Computed values

LAK ΔSCF on r2SCAN geometries predicts that a Mo atom (bonded to 1 O at 2.47 Å, 1 Cl at 2.48 Å and 9 Mo at 2.53 to 3.23 Å; bonded to the added Cl; in the electrode's outer plane) at interstitial Cl (2.2 Å into the amorphous Al2O3 from the electrode's outer plane) in a stack of Mo(110)–amorphous Al<sub>2</sub>O<sub>3</sub>–Mo(110) junction with O added at an areal density of 6.2 nm⁻² (remark: atoms' shifts narrowly missed their lab check; one small model of the interface; the stack has a lower, rebuilt form; includes a wider rearrangement of the stack) has a core-level Mo 3d binding-energy shift (relative to the same atom without the defect) of -0.39 eV.